Simulation summary

Ga3 Ni1 Zr2(201̄) surface (Cm) by RPBE → RPBE-calculated hydrogen adsorption energy ΔE_H* -0.34 eV, RPBE-calculated nitrogen adsorption energy ΔE_N* -1.35 eV, DFT-RPBE ΔΔE_ads(H − N) 1.02 eV
Hg1 Mg4 (I4/m) by DFT-r2SCAN → bulk modulus B 45 GPa
O7 Pb2 Y2 (Fd3̄m) by DFT-HSE06 → calculated band-gap energy 2.35 eV
C2 Ta1 Th1 (R3̄m) by DFT-r2SCAN → modulus of elasticity in shear 146 GPa, E-modulus 358 GPa
magnesium germanium phosphide (P4̄m2), NM calculation by DFT-r2SCAN → density ρ 3.01 g/cc, atomisation energy per atom 3.43 eV per atom; vs experiment: MgGeP2 (sphalerite, F-43m): density = 2.92 g/cm³ (298 K, X-ray)
Ge2 Pt1 Y3(102) surface (Pnma) by DFT-r2SCAN → specific surface energy 1.26 J/m^2
N6 Ti5 Zn1(101̄) surface (C2/m) by DFT-r2SCAN → electron work function 2.83 eV
LiZnAsO4 (I-4) by r²SCAN+rVV10 → density ρ 3.99 g/cc, energy relative to the most stable decomposition products 32 meV per atom, atomisation energy per atom 4.30 eV per atom
Ge5 S1 Te4 (Imm2) by DFT-HSE06 → calculated band-gap energy 0.55 eV
Co5 Si1(102) surface (Pmmn) by RPBE → RPBE-calculated oxygen adsorption energy ΔE_O* 0.054 eV
Mg2V2O7 (C2/c) by DFT-r2SCAN → density ρ 2.98 g/cc, energy relative to the most stable decomposition products 9 meV per atom, atomisation energy per atom 5.74 eV per atom; vs experiment: Mg2V2O7 (triclinic, P-1): density = 3.26 g/cm³ (from X-ray cell)
strontium orthostannate (P4₂/ncm) by r²SCAN+rVV10 → enthalpy of formation -2.72 eV per atom
Ba2InTaO6 (Fm-3m) by DFT-HSE06 → calculated direct band gap 5.96 eV, calculated band gap with SOC 5.86 eV
Sc5Ga2Sb (I4/mcm), (114) surface by r²SCAN+rVV10 → electron work function 3.70 eV
Nd1 O32 Zr15 (P1) by DFT-PBEsol (remark: 4f moments left out) → total magnetic moment per atom 0.00 Bohr magnetons per atom
LuZn3N3 (P63/mmc), (10-12) surface by DFT-r2SCAN → specific surface energy 1.48 J/m^2
Ga3 Pt1 Sr2 (P6̄m2) by DFT-r2SCAN → mean formation energy of a set of vacancies 1.39 eV
Ba4 Ge2 O1 (P2₁/m) by DFT-r2SCAN → volume 34.8 Å3/atom
Ni8Zn (I4/mmm) by DFT-r2SCAN → bulk modulus B 208 GPa
strontium(100) surface (Fm3̄m) by DFT-r2SCAN → electron work function 2.55 eV; vs experiment: Sr (Fm-3m): work function = 2.74 eV (approximate, photoelectric threshold)
Hg4 Se6 Si1 (Cc) by DFT-HSE06 → calculated band-gap energy 0.75 eV
ErIn(BO3)2 (R-3) by DFT-r2SCAN → enthalpy of formation -2.84 eV per atom
O8 Si1 Zr3 (I4̄2m) by DFT-r2SCAN → electron polaron level depth (E_CBM − ε_pol) 1.38 eV, EST (electron) 0.57 eV, E_CBM − E_level for an electron self-trapped on zirconium 1.38 eV
Ag2 Cd1 Se3 Sn1 Te1 (Cm), temperature: 300 by scattering in proportion to the density of states in r²SCAN with spin-orbit coupling → undoped Seebeck coefficient at 300 K (scattering rate proportional to the DOS) -120 μV/K
Al3 V1 Zr2(112̄3) surface (R3̄m) by DFT-r2SCAN → electron work function 4.05 eV
Ba1 La1 Pd2 Sb2 (P3̄m1) by r²SCAN+rVV10 (remark: 36% if the elements aren't told apart) → surface area fraction of the dominant form on the equilibrium crystal shape 23 %
gadolinium metaborate(010) surface (C2/c) by DFT-r2SCAN → specific surface energy 0.66 J/m^2
Heusler Ir₂MnGa by DFT-r2SCAN → current spin polarization P (majority minus minority) 0.00 %, minimum plasma frequency over all directions 3.45 eV, highest Drude plasma frequency along any direction 3.45 eV, resistivity–MFP product 20.8 10⁻¹⁶ Ω m², product of bulk resistivity and mean free path along the most favourable axis 20.8 10⁻¹⁶ Ω m², resistivity times electron mean free path along the axis where the product is largest 20.8 10⁻¹⁶ Ω m²
Na2 Se3 Zn2 (C2/c) by DFT-HSE06 → calculated band-gap energy 2.57 eV
Se1 Te2 Y4 (R3̄m) by DFT-r2SCAN → modulus of elasticity in shear 31 GPa, E-modulus 79 GPa
Li2SrSiO4 (P3121) by DFT-HSE06 → total magnetic moment per atom 0.00 Bohr magnetons per atom
Mg1 Ru2 Ta1 (Fm3̄m) by DFT-r2SCAN → density ρ 11.24 g/cc, energy relative to the most stable decomposition products 11 meV per atom, atomisation energy per atom 5.95 eV per atom, electronic DOS g(EF) 0.70 per eV per atom